{"formula": "Er2Pt2In", "sg": "P4/mbm", "xc": "r2SCAN+SOC", "average DOS within approximately ±0.2 eV of the Fermi level [states/eV per atom]": 1.225, "largest single-site spin moment (m_max) [Bohr magnetons]": 2.711, "magnitude of the largest atomic orbital magnetic moment [Bohr magnetons]": 0.846}